BEEF-vdW gives trigonal ordered Ga₀.₅Al₀.₅N [P3m1] (biaxial ε_∥ = +1.2%, (10-10) plane) an energy relative to the unstrained structure of 3.689 meV/atom and a mean biaxial stress (tension positive) of 4.443 GPa.

PET-OMat-S (machine-learned potential) predicts that C49 HfSi2 [Cmcm] (+1% biaxial strain in the (010) plane) has an energy relative to the unstrained structure of 2.512 meV/atom and a mean biaxial stress (tension positive) of 2.450 GPa.